Calculations on PtIrSiPS2 in P21 (temperature: 300) with Boltzmann equation in PET-MAD, on a structure that the potential relaxed and DFT didn't yield a MLIP-BTE fraction of phonon thermal conductivity arising from intermode tunneling at 300 K of 0.12 %, a fraction of the scattering of heat-carrying phonons arising from four-phonon (4ph) processes at 300 K in a Boltzmann transport calculation with a machine learning interatomic potential (MLIP) of 4.0 %, a thermal-conductivity-weighted median phonon mean free path at 300 K from the BTE with a machine-learning interatomic potential of 222.0 nm, a κ_lat (a axis, 300 K, MLIP-BTE) of 37.87 W/m-K, a κ_lat along the b axis at 300 K from the phonon Boltzmann equation with a machine-learned potential of 39.21 W/m-K and a c-axis lattice thermal conductivity at 300 K from the Boltzmann transport equation with a machine-learned potential of 38.66 W/m-K.

With Boltzmann equation in PET-MAD, on a structure that the potential relaxed and DFT didn't, we obtain for NaGeN in P63mc (temperature: 300) a MLIP-BTE fraction of phonon thermal conductivity arising from intermode tunneling at 300 K of 0.54 %, a fraction of the scattering of heat-carrying phonons arising from four-phonon (4ph) processes at 300 K in a Boltzmann transport calculation with a machine learning interatomic potential (MLIP) of 14.3 %, a thermal-conductivity-weighted median phonon mean free path at 300 K from the BTE with a machine-learning interatomic potential of 25.7 nm, a κ_lat (a axis, 300 K, MLIP-BTE) of 27.85 W/m-K, a κ_lat along the b axis at 300 K from the phonon Boltzmann equation with a machine-learned potential of 27.85 W/m-K and a c-axis lattice thermal conductivity at 300 K from the Boltzmann transport equation with a machine-learned potential of 4.45 W/m-K.

Calculations on AlF3 in Fd-3m (temperature: 300) with Boltzmann equation in PET-MAD, on a structure that the potential relaxed and DFT didn't yield a MLIP-BTE fraction of phonon thermal conductivity arising from intermode tunneling at 300 K of 6.17 %, a fraction of the scattering of heat-carrying phonons arising from four-phonon (4ph) processes at 300 K in a Boltzmann transport calculation with a machine learning interatomic potential (MLIP) of 3.5 %, a thermal-conductivity-weighted median phonon mean free path at 300 K from the BTE with a machine-learning interatomic potential of 42.2 nm, a κ_lat (a axis, 300 K, MLIP-BTE) of 13.43 W/m-K, a κ_lat along the b axis at 300 K from the phonon Boltzmann equation with a machine-learned potential of 13.43 W/m-K and a c-axis lattice thermal conductivity at 300 K from the Boltzmann transport equation with a machine-learned potential of 13.43 W/m-K. Measurements on AlF3 (phase not stated) find a thermal conductivity of 0.31 W/(m K) (cross-plane, 0.194-0.544 um film on sapphire).

Calculations on ZnAl2SiAs4 in I-42m (temperature: 300) with Boltzmann equation in PET-MAD, on a structure that the potential relaxed and DFT didn't yield a MLIP-BTE fraction of phonon thermal conductivity arising from intermode tunneling at 300 K of 0.33 %, a fraction of the scattering of heat-carrying phonons arising from four-phonon (4ph) processes at 300 K in a Boltzmann transport calculation with a machine learning interatomic potential (MLIP) of 11.2 %, a thermal-conductivity-weighted median phonon mean free path at 300 K from the BTE with a machine-learning interatomic potential of 310.4 nm, a κ_lat (a axis, 300 K, MLIP-BTE) of 33.01 W/m-K, a κ_lat along the b axis at 300 K from the phonon Boltzmann equation with a machine-learned potential of 33.01 W/m-K and a c-axis lattice thermal conductivity at 300 K from the Boltzmann transport equation with a machine-learned potential of 31.62 W/m-K.

With Boltzmann equation in PET-MAD, on a structure that the potential relaxed and DFT didn't, we obtain for Ba6Lu2Te3O18 in R-3m (temperature: 300) a MLIP-BTE fraction of phonon thermal conductivity arising from intermode tunneling at 300 K of 11.20 %, a fraction of the scattering of heat-carrying phonons arising from four-phonon (4ph) processes at 300 K in a Boltzmann transport calculation with a machine learning interatomic potential (MLIP) of 6.5 %, a thermal-conductivity-weighted median phonon mean free path at 300 K from the BTE with a machine-learning interatomic potential of 19.7 nm, a κ_lat (a axis, 300 K, MLIP-BTE) of 2.68 W/m-K, a κ_lat along the b axis at 300 K from the phonon Boltzmann equation with a machine-learned potential of 2.68 W/m-K and a c-axis lattice thermal conductivity at 300 K from the Boltzmann transport equation with a machine-learned potential of 2.21 W/m-K.

Calculations on Ba7Cd2Zn4Hf4O21 in I-4m2 (temperature: 300) with Boltzmann equation in PET-MAD, on a structure that the potential relaxed and DFT didn't yield a MLIP-BTE fraction of phonon thermal conductivity arising from intermode tunneling at 300 K of 23.97 %, a fraction of the scattering of heat-carrying phonons arising from four-phonon (4ph) processes at 300 K in a Boltzmann transport calculation with a machine learning interatomic potential (MLIP) of 11.0 %, a thermal-conductivity-weighted median phonon mean free path at 300 K from the BTE with a machine-learning interatomic potential of 38.0 nm, a κ_lat (a axis, 300 K, MLIP-BTE) of 1.65 W/m-K, a κ_lat along the b axis at 300 K from the phonon Boltzmann equation with a machine-learned potential of 1.65 W/m-K and a c-axis lattice thermal conductivity at 300 K from the Boltzmann transport equation with a machine-learned potential of 1.50 W/m-K.

With Boltzmann equation in PET-MAD, on a structure that the potential relaxed and DFT didn't, we obtain for ordered Mg0.5Zn0.5F2 in P2/c (temperature: 300) a MLIP-BTE fraction of phonon thermal conductivity arising from intermode tunneling at 300 K of 8.00 %, a fraction of the scattering of heat-carrying phonons arising from four-phonon (4ph) processes at 300 K in a Boltzmann transport calculation with a machine learning interatomic potential (MLIP) of 6.0 %, a thermal-conductivity-weighted median phonon mean free path at 300 K from the BTE with a machine-learning interatomic potential of 21.3 nm, a κ_lat (a axis, 300 K, MLIP-BTE) of 6.20 W/m-K, a κ_lat along the b axis at 300 K from the phonon Boltzmann equation with a machine-learned potential of 6.17 W/m-K and a c-axis lattice thermal conductivity at 300 K from the Boltzmann transport equation with a machine-learned potential of 7.08 W/m-K.

Calculations on Y3ScO6 in R-3 (temperature: 300) with Boltzmann equation in PET-MAD, on a structure that the potential relaxed and DFT didn't yield a MLIP-BTE fraction of phonon thermal conductivity arising from intermode tunneling at 300 K of 4.00 %, a fraction of the scattering of heat-carrying phonons arising from four-phonon (4ph) processes at 300 K in a Boltzmann transport calculation with a machine learning interatomic potential (MLIP) of 3.0 %, a thermal-conductivity-weighted median phonon mean free path at 300 K from the BTE with a machine-learning interatomic potential of 88.4 nm, a κ_lat (a axis, 300 K, MLIP-BTE) of 12.52 W/m-K, a κ_lat along the b axis at 300 K from the phonon Boltzmann equation with a machine-learned potential of 12.52 W/m-K and a c-axis lattice thermal conductivity at 300 K from the Boltzmann transport equation with a machine-learned potential of 11.56 W/m-K.

Calculations on ordered CuGa0.5Al0.5O2 in R-3m (temperature: 300) with Boltzmann equation in PET-MAD, on a structure that the potential relaxed and DFT didn't yield a MLIP-BTE fraction of phonon thermal conductivity arising from intermode tunneling at 300 K of 1.05 %, a fraction of the scattering of heat-carrying phonons arising from four-phonon (4ph) processes at 300 K in a Boltzmann transport calculation with a machine learning interatomic potential (MLIP) of 14.0 %, a thermal-conductivity-weighted median phonon mean free path at 300 K from the BTE with a machine-learning interatomic potential of 85.3 nm, a κ_lat (a axis, 300 K, MLIP-BTE) of 27.03 W/m-K, a κ_lat along the b axis at 300 K from the phonon Boltzmann equation with a machine-learned potential of 27.03 W/m-K and a c-axis lattice thermal conductivity at 300 K from the Boltzmann transport equation with a machine-learned potential of 40.45 W/m-K.

With Boltzmann equation in PET-MAD, on a structure that the potential relaxed and DFT didn't, we obtain for Al2Zr2GeB2O12 in C2 (temperature: 300) a MLIP-BTE fraction of phonon thermal conductivity arising from intermode tunneling at 300 K of 5.90 %, a fraction of the scattering of heat-carrying phonons arising from four-phonon (4ph) processes at 300 K in a Boltzmann transport calculation with a machine learning interatomic potential (MLIP) of 2.6 %, a thermal-conductivity-weighted median phonon mean free path at 300 K from the BTE with a machine-learning interatomic potential of 42.4 nm, a κ_lat (a axis, 300 K, MLIP-BTE) of 8.53 W/m-K, a κ_lat along the b axis at 300 K from the phonon Boltzmann equation with a machine-learned potential of 8.20 W/m-K and a c-axis lattice thermal conductivity at 300 K from the Boltzmann transport equation with a machine-learned potential of 8.89 W/m-K.

Calculations on lead metastannate (PbSnO3) in P63mc (temperature: 300) with Boltzmann equation in PET-MAD, on a structure that the potential relaxed and DFT didn't yield a MLIP-BTE fraction of phonon thermal conductivity arising from intermode tunneling at 300 K of 3.30 %, a fraction of the scattering of heat-carrying phonons arising from four-phonon (4ph) processes at 300 K in a Boltzmann transport calculation with a machine learning interatomic potential (MLIP) of 8.2 %, a thermal-conductivity-weighted median phonon mean free path at 300 K from the BTE with a machine-learning interatomic potential of 37.7 nm, a κ_lat (a axis, 300 K, MLIP-BTE) of 2.69 W/m-K, a κ_lat along the b axis at 300 K from the phonon Boltzmann equation with a machine-learned potential of 2.69 W/m-K and a c-axis lattice thermal conductivity at 300 K from the Boltzmann transport equation with a machine-learned potential of 11.77 W/m-K.

Calculations on Mg2ZnSb2 in I41/acd (temperature: 300) with Boltzmann equation in PET-MAD, on a structure that the potential relaxed and DFT didn't yield a MLIP-BTE fraction of phonon thermal conductivity arising from intermode tunneling at 300 K of 27.18 %, a fraction of the scattering of heat-carrying phonons arising from four-phonon (4ph) processes at 300 K in a Boltzmann transport calculation with a machine learning interatomic potential (MLIP) of 6.3 %, a thermal-conductivity-weighted median phonon mean free path at 300 K from the BTE with a machine-learning interatomic potential of 56.8 nm, a κ_lat (a axis, 300 K, MLIP-BTE) of 1.02 W/m-K, a κ_lat along the b axis at 300 K from the phonon Boltzmann equation with a machine-learned potential of 1.02 W/m-K and a c-axis lattice thermal conductivity at 300 K from the Boltzmann transport equation with a machine-learned potential of 0.79 W/m-K.